Calculated properties

formula & case & functional & remark & result \\
\hline
aminated m-HfO₂(001) surface with bridging NH₂ and bridging OH coverages of 3.8 and 3.8 nm⁻², respectively & C atom (in C8H25HfN4; bonded to 3 H and N; one of 8 alike) of reacted Hf(NMe2)4 (turned into C8H25HfN4 (with H from the slab, on N and O)), coverage 0.95 per nm² & HSE06 ΔSCF on r2SCAN+rVV10 geometries & not checked against measurements; the surface is metastable, as it has a lower form; other products may be lower & core-level C 1s binding-energy shift (relative to C bonded to 3 H and N in gaseous Hf(NMe2)4, a mean over 8 such atoms) -1.32 eV \\
(101)-oriented α-cristobalite SiO₂ with a single-silanol surface concentration of 4.9 × 10¹⁴ cm⁻² & C atom (bonded to 3 H and C; one of 6 alike) of intact adsorbed Al(iPr)3, coverage 0.61 per nm² & r2SCAN ΔSCF on r2SCAN+rVV10 geometries & not checked against measurements & core-level C 1s binding-energy shift (relative to C bonded to 3 H and C in gaseous Al(iPr)3, a mean over 6 such atoms) -1.05 eV; initial-state part of the C 1s shift (relative to C bonded to 3 H and C in gaseous Al(iPr)3, a mean over 6 such atoms) -0.30 eV; final-state (screening) part of the C 1s shift (relative to C bonded to 3 H and C in gaseous Al(iPr)3, a mean over 6 such atoms) -0.75 eV \\